HSE06 run on V6IrGe (#200) finished: volume = 13 Å³/atom
PBEsol+DMFT run on RuIr3 (Cmmm) finished: largest lasting moment of a d shell in the paramagnet = 0.142 μB, largest instantaneous moment of a d shell = 1.576 μB, mass enhancement of the quasiparticles = 1.071
PBEsol run on ScIn3Se6 (R3) (remark: doubtful: two programs disagree under PBEsol) finished: mean electron mass = 0.08 m_e
r²SCAN run on MgLaNi2Ga2 (#12) finished: volume = 18 Å³/atom
r²SCAN+rVV10 run on InAlSe2 (#15) finished: mean electron mass = 0.23 m_e
LDA (VWN) run on In4AsPBi2 (#82), +1.5% biaxial strain in the (001) plane finished: calculated band gap = 0.0 eV
r²SCAN+D3(BJ) run on BaCdO2 (P3121), on the lattice of BaZnO2 (remark: without LO-TO splitting) finished: top optical phonon = 692 cm-1
PBEsol+SOC run on Mn2IrB2 (Cmmm) finished: density of states within about 0.2 eV of the Fermi level = 0.810 states/eV per atom, largest spin moment on one atom = 2.411 μB, largest orbital moment on one atom, in size = 0.040 μB